First-principles data

crystal & symmetry & case & method & density of states within about 0.2 eV of the Fermi level [states/eV per atom] & Drude plasma energy (mean over directions) [eV] & resistivity times mean free path, ρλ (mean over directions) [10⁻¹⁶ Ω m²] \\
\hline
Ti-Hf-Ni compound TiHfNi & Fmmm, no. 69 & fixed TiTaNi cell & PBEsol & 1.089 & 2.657 & 16.21 \\